## Ti2CF2 MXene, V(C)^{×}, simulation box of 35 atoms
r²SCAN+D3(BJ) results
mean outward displacement of first-shell atoms from the defect site: 0.004 Å
largest displacement of a host atom: 0.024 Å

## monoclinic Hf2ZrTaS8 in P2/m, monoclinic, V(S)^{×} (site 4 of 4), simulation box of 24 atoms
r²SCAN+D3(BJ) results
mean outward displacement of first-shell atoms from the defect site: 0.332 Å
largest displacement of a host atom: 0.440 Å